DFT results

| formula | case | functional | remark | result |
|---|---|---|---|---|
| 4H-carborundum | rhodium atom occupying a carbon lattice site (Rh_C), 1×10²⁰ cm⁻³ defects of charge +1 on quasi-cubic C sites of the 4H lattice, ignoring scattering by free carriers | PBEsol (partly with r²SCAN force constants) + T-matrix and Boltzmann transport | the same calculation in r2SCAN missed its lab check on dopants that give free carriers; the defect's scattering is probably a little low; from a small supercell, whose images affect the defect strongly | mode-averaged phonon-defect scattering rate at 2 THz with only the interatomic force constants (IFCs) perturbed 0.36 ns⁻¹; mode-averaged phonon-defect scattering rate at 3 THz with only the interatomic force constants (IFCs) perturbed 5.5 ns⁻¹; mode-averaged phonon-defect scattering rate at 4 THz with only the interatomic force constants (IFCs) perturbed 72 ns⁻¹; mode-averaged phonon-defect scattering rate at 6 THz with only the interatomic force constants (IFCs) perturbed 61 ns⁻¹; mode-averaged phonon-defect scattering rate at 8 THz with only the interatomic force constants (IFCs) perturbed 140 ns⁻¹; mode-averaged phonon-defect scattering rate at 12 THz with only the interatomic force constants (IFCs) perturbed 120 ns⁻¹ |
| alpha-gallia | arsenic atom occupying a gallium lattice site (As_Ga), charge q = 0, n_def = 1×10²⁰ cm⁻³ | PBEsol (partly with r²SCAN force constants) + T-matrix and Boltzmann transport | the same calculation in r2SCAN missed its lab check | mode-averaged phonon-defect scattering rate at 1.5 THz with only the interatomic force constants (IFCs) perturbed 0.99 ns⁻¹; mode-averaged phonon-defect scattering rate at 2 THz with only the interatomic force constants (IFCs) perturbed 3.6 ns⁻¹; mode-averaged phonon-defect scattering rate at 3 THz with only the interatomic force constants (IFCs) perturbed 46 ns⁻¹; mode-averaged phonon-defect scattering rate at 4 THz with only the interatomic force constants (IFCs) perturbed 64 ns⁻¹; mode-averaged phonon-defect scattering rate at 6 THz with only the interatomic force constants (IFCs) perturbed 20 ns⁻¹; mode-averaged phonon-defect scattering rate at 8 THz with only the interatomic force constants (IFCs) perturbed 64 ns⁻¹ |